{"formula": "Y6CoSn2", "sg": "P31m", "case": "neutral Sn vacancy, 27-atom cell, from the pure elements", "xc": "PET-OMat-S (machine-learned potential)", "remark": "doubtful: it relaxed to a cell whose proportions differ from the given one's by over 8%", "defect formation enthalpy ΔH_f [eV]": 2.80}
{"formula": "YRhP (yttrium rhodium phosphide)", "sg": "I41md, No. 109", "xc": "r²SCAN", "volume [Å³/atom]": 18.5}